rev-vdW-DF2 run on orthorhombic AgC4P3 (Ima2) finished: cell volume per atom = 20 Å³ per atom
DFT (PBEsol) run on La4RhAg2In (R-3m) finished: cell volume per atom = 26 Å³ per atom
DFT (r2SCAN) run on trigonal RhScBaO6 (P-31c) finished: cell volume per atom = 16 Å³ per atom
PET-MAD-S 1.6 (machine-learned potential) run on rhombohedral LiGe2 (R-3m) finished: cell volume per atom = 20 Å³ per atom
DFT (LDA) run on rhombohedral TlHgAsSe (R3m) finished: cell volume per atom = 29 Å³ per atom
DFT (r2SCAN) run on rhombohedral Ta3W2C5 (R-3m) finished: cell volume per atom = 11 Å³ per atom
DFT (PBEsol) run on Sc3GaAl2N6 (Cm) finished: cell volume per atom = 12 Å³ per atom
hybrid DFT (HSE06) run on tetragonal SnZnPt2Ca (P4/nmm) finished: cell volume per atom = 20 Å³ per atom
r2SCAN+rVV10 run on trigonal W6Ti7O30 (P3) finished: cell volume per atom = 12 Å³ per atom
DFT (LDA) run on monoclinic BiAgCa2Se4 (P2/m) finished: cell volume per atom = 24 Å³ per atom
DFT (r2SCAN) run on GaAl2Sb3 (P3m1), P3m1 order with 17% unlike pairs finished: cell volume per atom = 29 Å³ per atom
PET-OMAD-S (machine-learned potential) run on trigonal SiSn (P-3m1) finished: cell volume per atom = 27 Å³ per atom
DFT (LDA) run on tetragonal NiRhMo2 (P4/mmm) finished: cell volume per atom = 13 Å³ per atom
PET-OMat-S (machine-learned potential) run on Ta5V4Co (P4/mmm) finished: cell volume per atom = 16 Å³ per atom
Stillinger-Weber (force field) run on orthorhombic Cd4SSeTe2 (Fmm2) finished: cell volume per atom = 30 Å³ per atom
hybrid DFT (HSE06) run on monoclinic Bi3PtNi (P2_1/m), uniaxial strain ε = -1.5% along [001] finished: cell volume per atom = 23 Å³ per atom